Computed values

r2SCAN run on CrV3O9 (C2/c) finished: bulk modulus = 45 GPa
r2SCAN+rVV10 run on Mg29Ga2Te32 (P-42m) finished: bulk modulus = 36 GPa
r2SCAN+rVV10 run on Cs2AgVTeS3 (Cc) finished: bulk modulus = 16 GPa
r2SCAN run on KTa4BTe4 (Ima2) finished: bulk modulus = 26 GPa
r2SCAN run on CuMg2AlS4 (Pmn21) finished: bulk modulus = 70 GPa
r2SCAN+U+rVV10 run on Ag3Co3MnO8 (P2/m) finished: bulk modulus = 124 GPa
r2SCAN run on W2AlB2 (Pmmn) finished: bulk modulus = 280 GPa
r2SCAN run on Sr3CdO4 (I-43m) finished: bulk modulus = 102 GPa
r2SCAN+D4 run on K2HgO2 (I4/mmm) finished: bulk modulus = 35 GPa
r2SCAN run on TaVAuC (P-3m1) finished: bulk modulus = 202 GPa
r2SCAN run on Ag2Te3O8 (P212121) finished: bulk modulus = 33 GPa
r2SCAN run on Li4SrAl2N4 (P21/c) finished: bulk modulus = 103 GPa